Relaxed structures from a DFT study of Hf on Ge's site next to Si on Ge's site in GeO2 (P3121)

They can include metastable forms, forms that only their symmetry keeps from distorting, and reference structures, such as a clean host or a free molecule. Many lattices were held, and may come from another functional. Learned potentials proposed many of the starting structures, and made any amorphous part.

A supercell with the defect (89 Ge, 180 O and 1 Si atoms), relaxed in r2SCAN:
270
Lattice="-7.4809 12.9574 5.6746 -7.4809 -12.9574 5.6746 9.9746 -8.6383 11.3491" pbc="T T T"
O 1.206 -1.318 2.395
O -4.239 -3.934 3.281
O 0.75 -3.935 3.28
O -1.744 0.385 3.281
O -4.237 4.702 3.283
Ge -3.615 -2.378 3.781
Ge 1.372 -2.379 3.784
Ge -1.121 1.941 3.783
Ge -3.616 6.259 3.782
O -4.449 -6.933 4.287
O -1.956 -2.617 4.283
O 3.031 -2.616 4.285
O -4.45 1.702 4.284
O -1.954 -6.024 5.172
O -4.448 -1.7 5.17
O 0.538 -1.71 5.177
O -1.957 2.616 5.172
O -4.452 6.934 5.171
Ge -6.109 -10.58 5.674
Ge -3.613 -6.26 5.677
Ge 1.374 -6.262 5.67
Ge -6.105 -1.94 5.676
Ge -1.124 -1.943 5.675
Ge -3.616 2.377 5.673
Ge -6.111 6.695 5.673
O -6.732 -9.024 6.176
O -1.746 -9.023 6.175
O -4.227 -4.701 6.184
O 0.745 -4.708 6.171
O -6.734 -0.386 6.176
O -1.743 -0.385 6.174
O -4.24 3.932 6.177
O -6.735 8.251 6.174
O -6.275 -11.638 7.066
O -8.765 -7.317 7.066
O -3.783 -7.323 7.064
O 1.213 -7.323 7.06
O -6.256 -2.993 7.073
O -1.292 -3.001 7.068
O 3.7 -3.003 7.067
O -8.77 1.318 7.06
O -3.78 1.315 7.062
O 1.207 1.322 7.068
O -6.272 5.639 7.066
O -8.768 9.958 7.065
Ge -5.24 -12.957 7.568
Ge -7.733 -8.637 7.566
Ge -2.747 -8.639 7.566
Ge 2.244 -8.642 7.567
Ge -5.215 -4.304 7.58
Ge -0.256 -4.323 7.561
Ge 4.734 -4.322 7.565
Ge -7.736 0 7.566
Ge -2.739 0.003 7.568
Ge 2.233 -0.002 7.578
Ge -5.24 4.319 7.568
Ge -7.734 8.639 7.566
O -8.767 -9.956 8.068
O -3.781 -9.958 8.067
O 1.208 -9.961 8.066
O -6.257 -5.621 8.075
O -1.29 -5.643 8.063
O 3.702 -5.643 8.065
O -8.769 -1.32 8.065
O -3.753 -1.325 8.084
O 1.182 -1.3 8.1
O -6.277 3.002 8.068
O -1.285 3.007 8.065
O -8.768 7.32 8.067
O -3.781 7.319 8.066
O -4.238 -12.573 8.958
O -1.745 -8.255 8.956
O 3.246 -8.258 8.956
O -6.73 -8.248 8.953
O -9.229 -3.935 8.957
O -4.203 -3.922 8.967
O 0.737 -3.933 8.952
O 5.73 -3.935 8.958
O -11.718 0.385 8.958
O -6.738 0.386 8.958
O -1.737 0.391 8.954
O -9.226 4.704 8.957
O -4.238 4.703 8.958
Ge -3.614 -11.017 9.457
Ge 1.372 -11.018 9.458
Ge -6.105 -6.693 9.456
Ge -1.12 -6.699 9.455
Ge 3.872 -6.703 9.454
Ge -8.605 -2.379 9.456
Ge -3.597 -2.364 9.49
Ge 1.317 -2.37 9.486
Ge -11.096 1.941 9.458
Ge -6.111 1.941 9.458
Ge -1.111 1.945 9.451
Ge -8.602 6.259 9.456
Ge -3.614 6.259 9.456
O -6.943 -11.255 9.96
O -1.955 -11.255 9.96
O 3.032 -11.255 9.956
O -9.438 -6.935 9.959
O -4.448 -6.935 9.961
O 0.539 -6.94 9.953
O 5.531 -6.938 9.957
O -11.929 -2.613 9.961
O -6.949 -2.625 9.961
O 2.974 -2.605 9.991
O -9.437 1.703 9.96
O -4.451 1.702 9.954
O 0.546 1.705 9.959
O -6.942 6.02 9.956
O -1.955 6.021 9.958
O -1.967 -2.555 10.079
O -1.959 -14.66 10.85
O 5.526 -10.356 10.84
O -4.448 -10.342 10.848
O 0.539 -10.342 10.848
O -6.943 -6.022 10.846
O -1.953 -6.021 10.845
O 3.04 -6.035 10.847
O 0.396 -1.751 10.841
O -9.436 -1.702 10.848
O -11.931 2.616 10.847
O -6.943 2.616 10.849
O -1.948 2.607 10.845
O -4.447 6.934 10.847
O -4.469 -1.681 10.85
Ge -6.107 -10.58 11.349
Ge -1.121 -10.579 11.349
Ge 3.867 -10.582 11.346
Ge -8.602 -6.258 11.347
Ge -3.612 -6.258 11.349
Ge 1.38 -6.272 11.343
Ge 6.36 -6.26 11.349
Ge -8.603 2.378 11.35
Ge -3.608 2.367 11.342
Ge 1.377 2.385 11.348
Ge -1.121 6.697 11.347
Ge -3.618 -14.9 11.352
Si -1.134 -1.963 11.35
Ge -11.094 -1.939 11.351
Ge -6.121 -1.941 11.35
Ge 3.853 -1.939 11.353
O -6.731 -9.023 11.846
O -1.744 -9.023 11.849
O 8.228 -9.024 11.849
O -9.228 -4.703 11.85
O 0.778 -4.712 11.843
O 0.749 3.939 11.849
O -4.252 -13.35 11.859
O 0.745 -13.343 11.851
O 3.246 -9.026 11.852
O -4.234 -4.702 11.854
O 5.732 -4.706 11.851
O -1.717 -0.533 11.862
O -11.721 -0.384 11.852
O -6.748 -0.386 11.85
O 3.23 -0.381 11.851
O -4.232 3.918 11.858
O -1.229 -2.982 12.619
O 1.205 -15.958 12.742
O -1.287 -11.637 12.74
O 3.702 -11.638 12.74
O -8.766 -7.316 12.738
O -3.78 -7.317 12.738
O 1.205 -7.329 12.733
O 6.195 -7.318 12.74
O -11.261 -2.999 12.741
O -6.277 -3.002 12.74
O 3.702 -2.997 12.746
O -8.771 1.322 12.742
O -3.742 1.276 12.708
O 1.208 1.33 12.742
O -1.287 5.639 12.739
Ge -0.254 -12.956 13.243
Ge 4.734 -12.958 13.241
Ge -7.729 -8.634 13.238
Ge -2.742 -8.632 13.24
Ge 2.243 -8.642 13.241
Ge 7.228 -8.638 13.241
Ge -10.227 -4.319 13.242
Ge -5.24 -4.319 13.242
Ge -0.248 -4.3 13.204
Ge 4.734 -4.319 13.243
Ge -7.74 0.002 13.245
Ge -2.713 -0.043 13.216
Ge 2.241 0.012 13.247
Ge -0.252 4.32 13.241
O -1.288 -14.277 13.741
O 3.698 -14.276 13.743
O -3.774 -9.952 13.743
O 1.208 -9.961 13.742
O 6.193 -9.957 13.74
O -6.273 -5.64 13.741
O -1.291 -5.606 13.728
O 3.696 -5.636 13.745
O -8.773 -1.318 13.745
O -3.78 -1.326 13.746
O 1.209 -1.306 13.746
O -1.287 3.001 13.74
O 3.242 -16.892 14.632
O -4.234 -12.57 14.632
O 0.749 -12.574 14.633
O -6.728 -8.254 14.629
O 3.241 -8.254 14.632
O -1.738 -8.232 14.623
O -9.227 -3.935 14.633
O -4.243 -3.937 14.636
O 0.728 -3.913 14.611
O -6.735 0.384 14.633
O -1.718 0.372 14.603
O 3.25 0.388 14.633
O 0.75 4.704 14.63
Ge 1.372 -19.655 15.132
Ge -1.125 -15.336 15.131
Ge 3.866 -15.336 15.133
Ge -3.612 -11.014 15.131
Ge 1.374 -11.018 15.134
Ge -6.107 -6.698 15.132
Ge -1.119 -6.671 15.116
Ge 3.865 -6.698 15.133
Ge -8.606 -2.378 15.134
Ge -3.621 -2.381 15.137
Ge 1.368 -2.372 15.13
Ge -1.119 1.932 15.122
O 0.532 -15.574 15.637
O -1.953 -11.251 15.633
O 3.032 -11.257 15.638
O -4.449 -6.939 15.637
O 0.537 -6.92 15.625
O -6.947 -2.618 15.637
O -1.958 -2.618 15.63
O 3.024 -2.623 15.638
O 0.539 1.7 15.632
O 0.538 -18.978 16.522
O -1.973 -14.663 16.513
O 3.031 -14.661 16.522
O -4.445 -10.336 16.521
O 0.54 -10.341 16.524
O -6.943 -6.022 16.521
O -1.956 -6.011 16.512
O 3.033 -6.025 16.525
O -4.453 -1.704 16.526
O 0.535 -1.704 16.524
O 3.031 2.62 16.522
Ge 1.372 -14.897 17.023
Ge -1.119 -10.578 17.024
Ge -3.611 -6.258 17.022
Ge 1.371 -6.258 17.021
Ge -6.113 -1.942 17.026
Ge -1.124 -1.944 17.022
Ge 1.371 2.378 17.022
O 0.745 -13.343 17.524
O -1.744 -9.022 17.525
O -9.225 -4.704 17.524
O -4.237 -4.703 17.527
O 0.748 -4.702 17.525
O -1.75 -0.389 17.523
O -1.287 -11.638 18.414
O -3.776 -7.315 18.414
O -1.29 -3.001 18.414
Ge -0.254 -12.958 18.916
Ge -2.745 -8.636 18.916
Ge -5.24 -4.319 18.917
Ge -0.253 -4.319 18.916
O -1.288 -14.278 19.414
O -3.78 -9.955 19.417
O -6.275 -5.637 19.417
O -1.286 -5.639 19.415
Ge -3.613 -11.012 20.809
O -4.45 -6.936 21.309
